formula; space group; method; remark; total magnetic moment per atom [Bohr magnetons per atom]
EuBiSb; Cmcm; r2SCAN+rVV10; -; 0.00
UO2(SeO3); P21/m; DFT-PBE; -; 0.00
RbWO3; Pm-3m; DFT-r2SCAN; -; 0.00
TaVMo2C4; P-3m1; DFT-r2SCAN; -; 0.12
Rb2ReOF4; Cmcm; DFT-r2SCAN; -; 0.00
defect chalcopyrite HgAl2S4; -; DFT-r2SCAN; -; 0.00
Mn3FeTe4; I-42m; r2SCAN+rVV10; the magnetic order is undecided; 0.12
EuBi(BO3)2; R-3; r2SCAN+rVV10; the magnetic order is undecided; 0.60